r2SCAN predicts that the (101) surface of LaNbO4 [I41/a] (ending in LaO over O) has a calculated surface gap of 4.68 eV.
r2SCAN predicts that the (10$\bar{1}$) surface plane of Bi$_{3}$AuO$_{6}$ [P2/m] (half a layer of Bi termination above 2 O) has a calculated surface gap of 1.36 eV.
r2SCAN predicts that the (011) surface of orthorhombic Y2W3O12 [Pbcn] (ending in 2 O (out of 3 O) over W (out of WO), O (out of WO), O, O, O, O, O (out of 3 O), O, Y2W2, 6 O, Y2W2, O, 3 O, O, O, O, O, WO, WO, O, O, O, O, 3 O and O) has a calculated surface gap of 4.59 eV.
r2SCAN gives the (010) surface plane of Na$_{2}$Zn(OH)$_{4}$ [P2$_{1}$/c] (H termination above O, OH$_{2}$, Na and OH) a calculated surface gap of 3.58 eV.